| Compound | Space group | Case | Theory | Remark | Result |
|---|---|---|---|---|---|
| hafnium zirconate | No. 7 | pair made of hafnium-site tungsten and hafnium-site aluminum, polar orthorhombic phase, Hf and Zr in alternate (001) planes, charge 0, spin 1/2, about C1 symmetry, nucleus: Zr with 7 O at 2.06 to 2.27 Å, 3.39 Å from the atom with the most spin | PBEsol on HSE06 geometries | hardly checked against measurements for such a metal; the isotropic part lacks core polarization | ⁹¹Zr anisotropic hyperfine coupling constant b (A∥ = a + 2b) -0.82 MHz |
| amorphous indium gallium oxide with an atomic In:Ga ratio of 1:2 | - | O atom (bonded to 3 Ga; 3.59 Å from the defect) at interstitial H (charge +1; as a hydroxyl; nearest metals Ga at 2.5 Å, Ga at 2.6 Å, Ga at 2.8 Å, Ga at 2.9 Å and In at 3.1 Å) | DFT (r2SCAN) | such values missed their lab check; a learned potential made the glass; includes a lasting rearrangement of the glass | ¹⁷O NMR quadrupolar coupling parameter C_Q 5.30 MHz; quadrupolar asymmetry parameter ηQ 0.61 |
| acetic acid adsorbed on bare Ru(10-10) | - | coverage 1.09 per nm², intact | vdW-DF2 | - | closest bonding distance of adsorbate C to surface Ru 2.19 Å |
| clean (100) facet of the cubic polymorph of TaN (distorted structure) | - | Ge atom (in Cl2Ge; bonded to 2 Cl, and to Ta of the surface) of reacted GeCl4 (split into Cl2Ge (on Ta) and 2 × Cl (on Ta)), coverage 0.65 per nm² | r2SCAN ΔSCF on r2SCAN+rVV10 geometries | its lab check passed, but had no case like this; the thin slab distorts; the surface is metastable, as it has a lower form; the slab is probably too thin, so it may be 0.4 eV off; a 3p hole stands in for the 3d one; other products may be lower | Ge 3d5/2 binding energy (referenced to the Fermi level, calibrated to one measured line) 29.50 eV |
| β-Si3N4 | P63/m | C on N's site next to a vacancy of N, on the N site with 3 Si neighbours at a mean 1.73 Å and the N site with 3 Si neighbours at a mean 1.74 Å, net spin 0 μB at charge +2 and 1 μB at charge +1, in a metastable form at charge +1 | DFT (r2SCAN) | one charge is never the lowest (negative U); such values missed their lab check | luminescence band width at 0 K for capture of an electron by the defect with charge +2 0.63 eV |
| carbon | No. 227 | substitutional cadmium atom, charge -1, spin 1/2, about C3v symmetry, nucleus: C with 4 C at 1.54 to 1.57 Å, 4.7 Å from the atom with the most spin, mean of 3 alike | r2SCAN on HSE06 geometries | - | spin-up minus spin-down electron count in the atom's Voronoi cell 0.004 electrons |
| gaseous Mo(CO)2(PF3) | - | name: dicarbonyl(trifluorophosphine)molybdenum | binary-encounter-Bethe (BEB) theory on G0W0 levels//ωB97X-D3(BJ) | not checked against measurements | Maxwellian electron-impact ionization rate coefficient at Te = 2 eV 8.6e-16 m³/s; Maxwellian electron-impact ionization rate coefficient at Te = 3 eV 5.1e-15 m³/s; Maxwellian electron-impact ionization rate coefficient at Te = 5 eV 2.7e-14 m³/s; Maxwellian electron-impact ionization rate coefficient at Te = 10 eV 1.2e-13 m³/s |
| neutral Hf atom interacting with a neutral Hg atom in vacuum | - | lowest electronic state found, classical scattering by the repulsive part of the potential, by centre-of-mass energy | scalar-relativistic r2SCAN | not checked against measurements | MTCS at 100 eV 5.63 Å²; MTCS at 300 eV 3.70 Å²; MTCS at 1000 eV 2.21 Å²; MTCS at 3000 eV 1.30 Å² |
| adsorbate-free Ni(100) | - | etch step SF6(g) → 2 F (each on 2 Ni) + SF4 (on 2 Ni), where the SF4 is held only through its F, with no bond from its S to the surface (SF6 breaking its S-F bond), 0.96 nm² cell | r2SCAN+rVV10 | - | Bader charge of the reacting S atom in the activated complex 3.49 e; Bader charge of the reacting F atom in the activated complex -0.61 e |
| CH2C(CH2)NCHCHN(ads) → CH2C(CH2)N(ads) + CHCHN(ads) on NiAl(100) with Al termination | - | - | harmonic transition-state theory on rev-vdW-DF2 | this method missed its lab check on barriers | log10 kf(200 °C) in s⁻¹ 1.1; log10 kf(300 °C) in s⁻¹ 3.3; log10 kf(400 °C) in s⁻¹ 4.9; log10 kb (s⁻¹ per site, unit coverages) at 300 °C -11.0 |
| one F atom replacing one O atom in a-InGaZnO4 | - | - | HSE06 (relaxed in HSE06) | a learned potential made the glass; not checked against measurements | standard deviation across sites of the reaction energy ΔE for V_O (q = +2) + ½F2 → filled vacancy (q = +1) at EF = E_CBM 0.40 eV |
| intact Si-O bond near the SiO2/4H-SiC interface on the (11-20) face | - | 0.2 Å into the 4H-SiC from interface 1, total charge 0, reaction: Si-O + H2 → Si-H + H-O | r2SCAN + transition-state theory with a kT/h prefactor | one path at one site in one model; not checked against measurements | log10 kf (kf in s⁻¹, ZPE-corrected) at 125 °C -30.9; log10 kf (kf in s⁻¹, ZPE-corrected) at 400 °C -12.7; log10 of the ZPE-corrected reverse rate constant in s⁻¹ at 125 °C -5.8; log10 of the ZPE-corrected reverse rate constant in s⁻¹ at 400 °C 2.1 |